Crystal & System & Functional & Remark & Result \\
\hline
unmodified (-111) face of monoclinic-phase HfO2 & ligand transfer O* + TaF5 → O-TaF4* + F*, which hands F to a top Hf atom (originally bonded to 6 O), 1.31 nm² cell & HSE06-D3(BJ)//r2SCAN+rVV10 & not checked against measurements & adsorption energy before reaction (negative if bound) -3.57 eV; reaction energy (from the separated reactants to the product) -3.37 eV \\
amorphous Si3N4 with 4.3 NH2 and 4.3 NH per nm² & etch step (*N)2(*NH)SiF + HF(g) → (*N)(*NH)SiF2 + *NH (HF breaking the Si-N back bond (to *N)), at the Si that starts bonded to F at 1.61, N at 1.70, N at 1.78 and N at 1.82 Å, whose 1.78 Å bond breaks, 1.16 nm² cell & rev-vdW-DF2//r2SCAN+rVV10 & not checked against measurements; a proton is already shared or passed in the adsorbed state; one patch of a glass that a learned potential made; one site of one small amorphous model; the surface is metastable, as it has a lower form & adsorption energy before reaction (negative if bound) -0.78 eV \\
clean bixbyite-type In2O3(111) & etch step *In + *OH + HF(g) → *In-F + H2O(g) (HF turning OH into H2O; once the site has reacted with 1 HF), 1.78 nm² cell & rev-vdW-DF2//r2SCAN+rVV10 & not checked against measurements & adsorption energy before reaction (negative if bound) -1.02 eV; reaction energy (from the separated reactants to the separated products) -0.13 eV; reaction energy (from the separated reactants to the adsorbed products, before desorption) -0.40 eV; desorption energy of the gaseous product 0.27 eV \\
clean α-quartz SiO2(0001) terminated with Si–O–Si bridges & reaction N2H4 → NHNH2* + H* (dissociative adsorption), 1.44 nm² cell & RPBE//r2SCAN+rVV10 & not checked against measurements & adsorption energy before reaction (negative if bound) 0.27 eV; reaction energy (from the separated reactants to the product, at the best site found) 0.08 eV \\